First-principles data

- La4S2TeSeH4 in No. 12: PET-OMAD-S (machine-learned potential) E_f -1.41 eV atom⁻¹
- In2AlN2Sb in No. 156: GGA-PBEsol calculated bandgap energy 0.00 eV
- ordered NaBr0.75I0.25 in No. 221: SG4 mean clamped-ion dielectric constant 3.042, directionally averaged long-wavelength refractive index 1.744, birefringence Δn (ne − no) 0.000
- NbIrLi in No. 189: DFT-LDA calculated bandgap energy 0.00 eV
- Ga4BP4Sb in No. 160: rev-vdW-DF2 DOS near EF (about ±0.2 eV) 0.107 states/eV per atom
- TiTaIr2 in No. 6: r2SCAN meta-GGA intrinsic resistivity at 300 K 34.5 μΩ-cm
- TiCrRu5Ir in Amm2, at 4 GPa: r²SCAN+SOC volume 13.5 Å³/atom
- Cu2InGaTe4 in I-42m: r2SCAN meta-GGA (remark: doubtful: the gap is so narrow that the bands may be inverted) hole effective mass (harmonic mean over directions) 0.131 m_0
- MgRh2Zn in Fm-3m: HSE06 hybrid DFT calculated bandgap energy 0.00 eV
- YbNi2Si2 in No. 139, -1.5% isotropic strain within the (100) plane: GGA-PBEsol (remark: without LO-TO splitting) ω_max(Γ) 419 cm⁻¹
- L10 VPt, (001)-plane biaxial strain: +2%, cell clamped out of plane: HSE06 hybrid DFT calculated bandgap energy 0.00 eV
- HfTiRu2 in Fm-3m, +2.4% biaxial strain in the (001) plane: GGA-PBEsol frequency of the lowest Γ-point optical mode (negative values denote imaginary frequencies) 166.0 cm⁻¹
- Cu2ZnSiS2Te2 in No. 5: HSE06 hybrid DFT cell length a 12.48 Å, cell length b 5.627 Å, c-axis lattice parameter 5.600 Å, crystallographic density Dx 5.037 g/cc, mean NN distance 2.325 Å, lattice angle β of the conventional cell 115.2 °
- RbKSe in No. 62: GGA-PBEsol vt (polycrystal) 1.668 km/s, elastic Debye temperature θD 169.1 K
- A-type Y2O3, applied [0001]–[11-20] shear of +3.6%: HSE06+BSE index of refraction n at a wavelength of 589 nm accounting for electron-hole attraction 2.167 [observed: unstrained Y2O3 (cubic, Ia-3): refractive index = 1.859 (ceramic, at 4000 nm)]
- BaCu in P63/mmc: optB88-vdW DOS near EF (about ±0.4 eV) 0.662 states/eV per atom
- SiGe3O8 in P-4, +1.2% biaxial strain in the (001) plane: HSE06 hybrid DFT volume 16.4 Å³/atom
- CuAgZnGeS4 in No. 82, applied [110]–[001] shear of +2.25%: r2SCAN meta-GGA strain energy 1.147 meV/atom, shear stress 0.825 GPa
- InB3N4 in P-43m, +2% biaxial strain in the (111) plane, other dimensions held: SevenNet-0 (machine-learned potential) strain energy 13.41 meV/atom, mean in-plane stress σ∥ (positive = tensile) 12.09 GPa
- Fe5Ni in No. 123: GGA-PBEsol (remark: not the ground state) frequency of the lowest Γ-point optical mode (negative values denote imaginary frequencies) 82.70 cm⁻¹
- Ba4GeP in P4/mmm, +1.8% shear strain between [110] and [001]: r2SCAN meta-GGA calculated bandgap energy 0.00 eV
- SrS2 in Immm: DFT-LDA volume 24.6 Å³/atom
- Ba4RhAsBr2 in No. 10: r²SCAN+D3(BJ) volume 36.3 Å³/atom
- Sn2GeSe2S in Cm: GGA-PBEsol vt (polycrystal) 2.152 km/s, elastic Debye temperature θD 246.5 K